Simulation summary

diamond cubic silicon (Fd-3m), substitutional platinum dopant (Pt_Si), charge +1, spin 1/2, about C3v symmetry, nucleus: Si with 4 Si at 2.35 to 2.37 Å, 6.04 Å from the atom with the most spin, mean of 3 alike by HSE06 (remark: the isotropic part lacks core polarization) -> isotropic HFCC of ²⁹Si -22.6 MHz, silicon-29 dipolar hyperfine coupling constant (A∥ − A_iso)/2 -5.24 MHz
β-silicon nitride, silicon–vacancy complex (Si_N–V_N), charge -3, spin 1/2, on the N site with 3 Si at a mean 1.74 Å and the N site with 3 Si at a mean 1.74 Å, about C1 symmetry, nucleus: Si with 4 N at 1.69 to 1.75 Å, 5.23 Å from the atom with the most spin by r2SCAN on HSE06 geometries (remark: the isotropic part lacks core polarization) -> isotropic HFCC of ²⁹Si -53.3 MHz, silicon-29 dipolar hyperfine coupling constant (A∥ − A_iso)/2 -2.28 MHz
3C-silicon carbide, oxygen–vacancy complex (O_C–V_Si), 3C polytype, charge +1, spin 3/2, about C3v symmetry, nucleus: Si with 4 C at 1.85 to 1.89 Å, 1.85 Å from the atom with the most spin, mean of 3 alike by PBEsol on HSE06 geometries (remark: a state with opposed spins is lower; not HSE06's ground state; the isotropic part lacks core polarization) -> isotropic HFCC of ²⁹Si 8.58 MHz, silicon-29 dipolar hyperfine coupling constant (A∥ − A_iso)/2 0.07 MHz
alpha-quartz silicon dioxide, boron–nitrogen complex (B_Si–N_O), charge -1, spin 1/2, about C1 symmetry, nucleus: Si with 3 O at 1.63 Å and 1 N at 1.69 Å, 1.69 Å from the atom with the most spin by DD-PBE0 on HSE06 geometries (remark: the isotropic part lacks core polarization) -> isotropic HFCC of ²⁹Si 49.7 MHz, silicon-29 dipolar hyperfine coupling constant (A∥ − A_iso)/2 -2.13 MHz